Relaxed structures from a DFT study of one Kr atom in amorphous La2Si2O7

They can include metastable forms, forms that only their symmetry keeps from distorting, and reference structures, such as a clean host or a free molecule. Many lattices were held, and may come from another functional. Learned potentials proposed many of the starting structures, and made any amorphous part.

A cell of the film with one added Kr (1 Kr, 20 La, 70 O and 20 Si atoms), relaxed in r2SCAN+rVV10:
111
Lattice="11.7821 0.0593 0.1088 0.0528 11.2827 -0.2407 0.106 -0.2413 11.6377" pbc="T T T"
O 5.438 2.699 0.038
O 10.794 5.642 0.031
O 0.246 0.86 0.153
O 0.753 3.442 0.343
La 6.364 5.665 0.309
O 2.204 9.932 0.253
Si 3.775 9.595 0.631
O 2.762 1.597 0.665
Si 9.611 4.872 0.789
O 2.252 6.196 0.76
La 10.588 7.993 1.298
O 7.194 1.189 1.375
O 8.605 6.013 1.375
O 9.954 10.243 1.367
O 4.618 10.705 1.418
Si 6.181 2.461 1.472
O 3.623 8.355 1.697
Kr 6.77 8.468 1.825
O 4.706 6.034 1.924
O 6.676 3.911 1.991
Si 3.276 6.783 1.967
O 10.104 4.012 2.094
La 0.459 11.201 2.132
Si 3.296 1.92 2.182
O 0.53 8.878 2.259
La 0.936 4.561 2.44
O 9.784 1.345 2.46
O 4.94 1.946 2.475
O 2.995 3.479 2.46
La 8.381 10.977 2.877
O 2.64 0.779 3.127
Si 10.32 2.7 3.123
O 0.12 2.461 3.181
O 11.176 6.35 3.191
O 2.48 6.406 3.306
La 4.868 4.42 3.653
O 9.404 8.341 3.683
La 4.375 10.589 3.768
La 9.064 5.705 3.904
La 0.722 7.968 4.296
O 9.529 3.24 4.412
O 6.785 6.456 4.351
O 0.235 10.698 4.452
O 6.393 0.412 4.636
O 6.623 3.119 4.743
O 3.067 8.957 4.816
O 6.075 9.092 4.986
O 4.316 1.779 5.211
O 2.323 3.553 5.179
Si 9.373 8.877 5.212
O 8.833 10.405 5.165
Si 5.952 1.814 5.351
Si 6.679 7.672 5.394
O 4.534 5.161 5.76
Si 0.854 11.111 5.835
Si 2.911 2.287 5.928
O 2.117 0.827 6.002
O 0.497 6.236 6.041
O 8.205 7.979 6.023
O 10.705 8.66 6.079
O 9.723 5.28 6.302
Si 2.999 8.978 6.431
La 8.553 3.01 6.514
O 1.495 9.767 6.612
O 5.987 7.116 6.828
La 7.147 10.72 6.789
O 6.438 1.654 6.892
Si 5.581 5.485 6.915
O 6.992 4.749 7.023
La 2.432 5.138 6.982
Si 11.187 5.456 7
O 2.889 7.561 7.191
O 4.129 9.865 7.191
O 11.72 0.541 7.388
O 0.172 4.046 7.372
O 9.117 0.968 7.475
O 3.214 2.679 7.486
O 4.696 5.399 8.263
Si 10.416 0.706 8.399
La 8.419 6.082 8.404
O 10.854 6.237 8.427
La 11.37 8.649 8.399
La 2.679 0.343 8.569
O 9.12 3.79 8.842
O 6.669 9.527 8.816
La 4.715 7.885 8.937
O 9.069 8.265 9.002
O 10.294 10.614 9.005
O 1.714 9.726 9.284
O 4.657 0.962 9.427
O 10.764 1.783 9.55
La 4.454 3.25 9.648
O 2.16 4.954 9.749
La 11.698 3.928 9.848
Si 7.761 8.768 9.813
O 1.917 2.022 9.979
Si 8.179 3.15 10.031
O 6.882 4.156 9.976
O 7.891 1.571 10.12
O 7.024 7.313 10.169
O 2.524 7.525 10.326
Si 1.601 8.887 10.643
O 4.416 5.787 10.799
Si 2.813 5.976 10.809
O 11.864 8.481 10.934
O 4.674 9.174 10.876
La 5.993 0.044 11.014
O 8.03 9.836 10.99
O 9.009 3.532 11.443
La 9.738 0.357 11.455
Si 1.467 1.776 11.525

A cell of the film with one added Kr (1 Kr, 20 La, 70 O and 20 Si atoms), relaxed in r2SCAN+rVV10:
111
Lattice="11.7821 0.0593 0.1088 0.0528 11.2827 -0.2407 0.106 -0.2413 11.6377" pbc="T T T"
La 9.56 0.602 0.156
O 0.832 3.106 0.241
O 10.879 5.246 0.164
O 2.231 5.881 0.309
O 7.009 8.423 0.257
O 2.239 9.425 0.439
O 0.255 0.531 0.468
O 2.847 1.321 0.519
Si 3.856 9.215 0.697
Si 9.551 4.615 0.827
La 6.351 6.233 0.756
La 10.367 7.91 0.829
O 7.291 1.297 1.122
O 9.253 9.955 1.07
Si 6.269 2.578 1.218
O 8.654 5.86 1.336
O 3.957 7.729 1.323
Si 3.144 6.337 1.608
O 4.612 10.259 1.64
O 4.421 5.419 1.862
Si 3.3 1.81 2.032
O 6.692 3.908 1.99
O 4.96 1.879 2.075
O 9.909 3.648 2.126
La 0.715 4.374 2.151
O 2.835 3.28 2.433
O 11.508 9.067 2.488
La 0.555 11.141 2.608
O 9.77 0.985 2.699
O 2.061 6.312 2.775
O 10.844 6.221 2.986
La 8.186 10.591 3.04
O 2.78 0.684 3.073
O 0.075 2.364 3.152
Si 10.253 2.412 3.28
La 4.839 4.11 3.677
O 6.786 6.361 3.656
La 8.965 5.305 3.852
La 0.459 7.639 4.047
La 4.381 10.597 3.965
O 6.379 9.034 4.099
O 6.38 0.554 4.204
Kr 3.985 7.423 4.421
O 2.113 9.586 4.515
O 9.528 3.008 4.577
Si 6.952 7.639 4.633
O 8.619 7.792 4.82
O 6.744 3.148 4.968
O 11.556 0.377 5.138
O 4.471 1.779 5.237
Si 6.152 1.698 5.314
O 2.62 3.69 5.262
O 8.702 10.352 5.351
O 0.373 5.853 5.599
O 4.734 5.092 5.754
O 10.93 8.757 5.816
Si 9.347 8.959 5.816
O 2.141 1.176 6.138
Si 3.183 2.441 6.051
Si 2.3 9.355 6.117
O 6.449 7.194 6.181
Si 0.629 0.516 6.31
O 9.601 5.22 6.314
O 3.783 9.882 6.56
O 1.97 7.907 6.748
O 6.638 1.275 6.781
La 8.487 3.061 6.812
Si 5.68 5.839 6.783
O 1.2 10.389 6.835
La 2.405 5.368 6.888
Si 11.133 5.43 6.866
O 0.208 4.159 7.429
O 8.909 8.729 7.37
O 6.798 4.886 7.472
O 3.637 2.739 7.59
O 11.786 1.307 7.728
O 9.221 1.079 7.784
La 7.589 10.79 7.819
O 4.617 6.291 7.932
O 10.946 6.536 8.078
La 11.508 8.764 8.31
La 8.496 6.538 8.396
La 3.01 0.435 8.503
Si 10.534 0.902 8.711
La 4.536 8.529 8.657
O 5.231 11.024 8.891
O 9.454 4.282 8.992
O 10.515 10.69 9.073
O 7.425 2.632 9.229
O 6.841 8.271 9.188
La 5.321 3.738 9.319
O 2.363 4.851 9.352
O 2.2 9.709 9.364
La 0.112 3.741 9.737
O 1.653 1.468 9.922
O 10.549 1.872 9.987
Si 8.3 3.749 9.997
O 2.725 7.377 10.067
O 9.206 7.949 10.244
O 7.305 5.033 10.279
O 7.818 10.361 10.336
Si 3.027 5.806 10.459
Si 7.771 8.7 10.514
O 4.607 5.558 10.649
O 0.29 8.28 10.612
Si 1.827 8.714 10.583
O 4.634 9.127 10.886
La 5.66 -0.06 11.417
O 5.679 2.514 11.377
Si 1.42 1.368 11.518
O 8.893 3.322 11.47

A cell of the film with one added Kr (1 Kr, 20 La, 70 O and 20 Si atoms), relaxed in r2SCAN+rVV10:
111
Lattice="11.7821 0.0593 0.1088 0.0528 11.2827 -0.2407 0.106 -0.2413 11.6377" pbc="T T T"
La 9.552 0.658 0.124
O 0.791 3.127 0.244
O 2.314 5.827 0.233
O 10.82 5.306 0.266
O 7.135 8.4 0.286
O 2.299 9.394 0.364
O 0.22 0.562 0.487
O 2.816 1.311 0.45
La 6.306 6.227 0.534
Si 3.915 9.193 0.616
La 10.371 7.928 0.785
Si 9.48 4.67 0.912
O 9.331 10.006 1.031
O 7.271 1.304 1.118
Si 6.247 2.582 1.196
O 4.006 7.696 1.234
O 8.547 5.893 1.431
Si 3.17 6.32 1.552
O 4.644 10.235 1.588
O 4.461 5.437 1.877
Si 3.264 1.744 1.974
O 4.926 1.854 2.038
O 6.622 3.924 1.974
O 9.831 3.682 2.185
La 0.666 4.358 2.171
O 2.784 3.214 2.382
O 11.537 9.006 2.458
La 0.484 11.117 2.596
O 9.687 1.01 2.732
O 2.055 6.307 2.69
La 8.124 10.543 2.947
O 2.754 0.614 3.011
O 10.754 6.167 3.131
O 11.806 2.416 3.238
Si 10.2 2.428 3.299
La 4.704 3.974 3.627
O 6.461 8.776 3.81
La 4.353 10.53 3.934
La 8.906 5.359 3.987
La 0.492 7.605 4.044
O 6.342 0.434 4.314
Kr 3.997 7.283 4.456
O 2.108 9.539 4.478
O 9.545 3.065 4.619
O 6.734 3.093 4.827
O 11.516 0.384 5.116
O 8.597 7.817 5.085
O 4.434 1.759 5.208
O 2.496 3.614 5.224
Si 6.93 8.093 5.187
O 8.757 10.357 5.245
Si 6.123 1.691 5.31
O 6.582 6.449 5.389
O 0.4 5.824 5.601
O 4.66 4.692 5.829
O 11.027 8.787 5.766
Si 9.463 9.049 5.856
Si 3.131 2.402 6.029
O 2.111 1.121 6.103
Si 2.26 9.347 6.093
Si 0.589 0.503 6.291
O 9.622 5.201 6.327
O 6.417 8.85 6.509
O 3.713 9.939 6.52
Si 5.756 5.586 6.558
O 1.98 7.887 6.713
O 6.611 1.403 6.814
La 8.565 2.967 6.826
O 1.141 10.366 6.805
La 2.421 5.337 6.856
Si 11.157 5.417 6.872
O 0.211 4.139 7.439
O 6.858 4.76 7.414
O 9.138 8.891 7.455
O 3.573 2.677 7.576
O 4.816 6.425 7.58
O 11.768 1.308 7.709
La 7.467 10.721 7.721
O 9.235 0.936 7.783
O 10.96 6.536 8.065
La 8.52 6.56 8.342
La 11.517 8.78 8.355
La 2.921 0.406 8.502
La 4.651 8.545 8.476
Si 10.545 0.89 8.732
O 5.195 11.09 8.866
O 9.488 4.333 8.995
La 5.389 3.567 9.204
O 6.905 8.172 9.239
O 10.691 10.748 9.234
O 7.519 2.592 9.251
O 2.342 4.851 9.273
O 2.181 9.666 9.313
O 1.56 1.496 9.903
O 10.477 1.961 9.932
La 11.867 3.863 9.864
Si 8.35 3.759 9.991
O 2.829 7.344 9.993
O 7.32 5.026 10.197
O 9.283 7.955 10.218
O 7.826 10.34 10.31
Si 3.072 5.765 10.369
O 4.648 5.456 10.469
Si 1.89 8.64 10.524
Si 7.836 8.687 10.513
O 0.369 8.147 10.598
O 4.718 9.094 10.816
O 5.68 2.511 11.344
La 5.674 -0.069 11.361
Si 1.371 1.388 11.5
O 8.876 3.387 11.503

A cell of the film (20 La, 70 O and 20 Si atoms), relaxed in r2SCAN+rVV10:
110
Lattice="11.7821 0.0593 0.1088 0.0528 11.2827 -0.2407 0.106 -0.2413 11.6377" pbc="T T T"
O 11.736 2.705 0.163
O 7.384 8.262 0.173
O 4.613 8.266 0.285
O 11.328 0.151 0.415
La 9.04 1.182 0.465
Si 9.675 4.644 0.569
La 10.489 7.704 0.693
O 1.965 8.815 0.7
La 6.052 10.457 0.731
O 4.596 1.322 0.841
O 6.027 3.67 0.843
La 6.362 6.106 0.753
O 1.872 0.991 1.034
O 2.854 5.988 1.031
O 8.754 5.835 1.107
Si 3.482 8.818 1.291
La 0.957 4.306 1.602
Si 3.237 1.607 1.744
O 3.802 10.291 1.807
O 3.069 3.221 1.856
O 9.867 3.667 1.867
O 7.508 0.422 2.111
O 11.335 9.101 2.251
Si 3.467 6.26 2.55
La 0.138 11.132 2.544
O 11.372 6.241 2.586
O 4.925 5.645 2.674
O 3.346 7.899 2.66
O 9.919 1.216 2.765
O 7.521 7.071 3.126
O 5.95 9.288 3.114
O 0.121 2.736 3.2
Si 10.322 2.734 3.17
O 3.581 1.206 3.271
O 2.425 5.645 3.603
La 4.475 3.47 3.834
La 0.768 7.766 3.764
La 9.348 5.842 3.877
Si 6.816 8.241 3.978
La 4.109 10.357 4.214
La 8.078 0.432 4.321
O 9.351 3.232 4.351
O 10.122 10.497 4.559
O 1.331 10.775 4.624
O 10.231 7.827 4.749
O 7.963 9.177 4.71
O 5.913 7.572 5.199
O 2.874 8.507 5.244
O 2.467 3.368 5.258
Si 9.521 9.176 5.292
O 6.582 2.473 5.53
O 6.048 -0.083 5.555
O 4.93 5.067 5.625
O 0.677 6.579 5.694
O 4.121 1.552 5.802
O 7.588 5.629 5.91
Si 6.047 6.169 6.055
O 10.18 5.364 6.209
Si 1.06 11.078 6.174
Si 5.691 1.325 6.259
La 2.645 5.567 6.274
Si 2.829 2.356 6.444
La 8.773 3.453 6.66
Si 2.89 8.861 6.819
O 8.759 0.987 6.871
O 1.853 1.115 6.912
Si 11.471 6.021 6.938
O 9.379 9.147 6.922
O 11.294 0.018 7.116
O 1.468 9.748 7.09
O 4.056 9.89 7.275
O 0.679 4.92 7.607
O 5.853 6.427 7.663
O 2.987 7.505 7.683
Si 10.107 0.94 7.787
O 3.225 3.208 7.76
O 5.628 1.321 7.872
O 10.651 2.442 7.936
La 8.595 6.944 7.9
O 10.98 7.196 7.929
La 11.169 9.377 8.718
O 7.569 3.055 8.819
La 5.305 3.975 8.777
O 9.497 4.824 8.821
La 7.234 -0.014 9.018
O 7.222 8.589 9.118
O 9.748 0.208 9.2
La 3.533 0.344 9.283
La 4.759 8.105 9.288
La 0.195 3.594 9.464
Si 8.34 4.159 9.731
O 2.641 9.485 9.864
O 5.348 10.402 9.897
O 1.338 0.946 9.993
O 7.26 5.279 10.132
O 9.524 7.995 10.059
O 4.738 2.405 10.311
O 2.511 6.952 10.353
O 4.566 5.494 10.474
O 0.265 8.307 10.53
Si 8.123 8.67 10.488
O 2.054 4.347 10.736
Si 1.844 8.4 10.726
O 8.309 10.242 10.862
Si 3.048 5.561 11.019
O 6.945 1.227 11.149
O 9.076 3.439 11.056
Si 0.761 0.952 11.496
Si 5.679 2.158 11.618
O 11.123 5.05 11.584
